crystal & system & theory & remark & lower bound on log₁₀(r_TiN(100)/r_SiO$_{2}$) at 350 °C & log10 of the TiN(100)/SiO$_{2}$ uptake rate ratio, upper limit, at 350 °C \\
\hline
bare TiN(100) versus amorphous SiO2 with 4.1 OH per nm² & initial uptake of bis(N,N'-diisopropylacetamidinato)cobalt with no inhibitor, precursor at 10 Pa & transition-state theory on rev-vdW-DF2//r²SCAN+rVV10 (no better than guessing on published processes) & this method missed its lab check on sticking probabilities; first steps on ideal surfaces, not a film's selectivity; one patch of a glass that a learned potential made; the limits are for a further step that takes 1 s or no time; the slab has a lower form; this approach missed its lab check on selectivity; uptake on SiO2 is rough; uptake on TiN(100) may be too high & -4.6 & 6.4 \\